DFT results

At the r2SCAN+rVV10 level, Sn on Se's site in Ge4Se3S (space group P-1) (an ordered alloy, on the 2i site with 3 Ge neighbours at a mean 2.57 Å) shows a Sn–Ge nearest-neighbour bond length for charge +4 of 2.71 angstrom, an off-centre displacement of the Sn atom at charge +4 of 1.72 angstrom, a Sn–Ge nearest-neighbour bond length for charge +2 of 2.68 angstrom, an off-centre displacement of the Sn atom at charge +2 of 0.70 angstrom, a Sn–Ge nearest-neighbour bond length for charge 0 of 2.69 angstrom and an off-centre displacement of the Sn atom at charge 0 of 0.19 angstrom.